DFT (LDA) predicts that a two-dimensional crystal of GeSc2SeTe3 (remark: doubtful) has a work function φ of 5.7 eV. PBE+D3(BJ) gives Sr2HfZrO6 (P4/mmm, No. 123) a volume of 14 Å³ per atom. SCAN gives a two-dimensional crystal of SnPt2S3Se3 (Cm, No. 8) (number of layers: 2) a calculated direct gap Eg,dir of 1.372 eV. DFT-PBEsol predicts that a sheet of Hf3S4Se2 (Cm) (1 layer) has an ionization energy of 5.9 eV. PET-OMAD-S (machine-learned potential) gives GaAsP2Se6 (R3, No. 146) (remark: doubtful: it includes the strain energy of another functional's geometry) an enthalpy of formation of -0.1 eV/atom. DFT-PBE gives the (11-20) surface of Al3PAs2 (P3m1, No. 156) (4.0 Å thick) an electron affinity of 3.7 eV. DFT-PBEsol predicts that the neutral hydrogen interstitial in InGa2P3 (I-4m2, No. 119) (30 atoms per supercell) (remark: doubtful: the moment doesn't fit the electron count, so bands are partly filled on this k-mesh) has a net spin magnetic moment per cell of 0.823 μB and a highest spin magnetic moment among all atomic sites of 0.124 μB. DFT-PBEsol gives the (101) surface of Ta2Co (I4/mcm, No. 140) (3.8 Å thick) a near-Fermi-level density of states (DOS, window half-width ≈ 0.2 eV) of 1.245 states/eV per atom. DFT (LDA) gives the (100) surface of Cs2S3 (Cmc21, No. 36) (15.1 Å thick) a calculated direct gap Eg,dir of 1.249 eV. DFT-PBE predicts that a neutral Pt-on-Co antisite in PtCoO2 (R-3m) (28-atom cell, from the pure elements) (remark: doubtful: it includes the strain energy of another functional's geometry) has a ΔEf of 4.3 eV. PBE+rVV10L gives a two-dimensional crystal of 3R-ZrCl2 (1-layer) an ionization energy of 4.0 eV. DFT-r2SCAN predicts that the (010) surface of ScInN2 (Pmmn) (9.2 Å film) has an E_surf of 1.1 J/m².